Computed values

G0W0@r2SCAN, before the exciton gives LuTaO4 [P2/c] a calculated G₀W₀ quasiparticle gap (excitonic effects neglected) of 6.58 eV. G0W0@r2SCAN, before the exciton predicts that Sr2Hf7O16 [R-3] has a calculated G₀W₀ quasiparticle gap (excitonic effects neglected) of 6.69 eV. G0W0@r2SCAN, before the exciton gives β-dirubidium oxalate a calculated G₀W₀ quasiparticle gap (excitonic effects neglected) of 6.83 eV. G0W0@r2SCAN, before the exciton gives ordered Hg₀.₁₂₅Zn₀.₈₇₅O₂ [R3̄] a calculated G₀W₀ quasiparticle gap (excitonic effects neglected) of 4.19 eV. G0W0@r2SCAN, before the exciton predicts that YAlSiO5 [Pbam] has a calculated G₀W₀ quasiparticle gap (excitonic effects neglected) of 7.55 eV. G0W0@r2SCAN, before the exciton gives Ti₄Sr₃BaO₁₂ [I4mm] a calculated G₀W₀ quasiparticle gap (excitonic effects neglected) of 3.68 eV. G0W0@r2SCAN, before the exciton predicts that ZrCaN₂ [R3̄m] has a calculated G₀W₀ quasiparticle gap (excitonic effects neglected) of 1.49 eV. G0W0@r2SCAN, before the exciton gives PbSb2O6-type strontium metaantimonate a calculated G₀W₀ quasiparticle gap (excitonic effects neglected) of 5.64 eV. G0W0@r2SCAN, before the exciton gives ZrGe₂O₆ [P4₂/mnm] a calculated G₀W₀ quasiparticle gap (excitonic effects neglected) of 5.02 eV. G0W0@r2SCAN, before the exciton gives BaHfB₂O₆ [R3̄c] a calculated G₀W₀ quasiparticle gap (excitonic effects neglected) of 7.75 eV. G0W0@r2SCAN, before the exciton predicts that InMg₂SbO₆ [R3] has a calculated G₀W₀ quasiparticle gap (excitonic effects neglected) of 4.77 eV. G0W0@r2SCAN, before the exciton gives layered lithium trititanate a calculated G₀W₀ quasiparticle gap (excitonic effects neglected) of 5.19 eV. G0W0@r2SCAN, before the exciton gives Ta₂Ca₄O₉ [P3̄c1] a calculated G₀W₀ quasiparticle gap (excitonic effects neglected) of 7.04 eV. G0W0@r2SCAN, before the exciton predicts that Cd3BeTe4 [P-43m] has a calculated G₀W₀ quasiparticle gap (excitonic effects neglected) of 2.38 eV.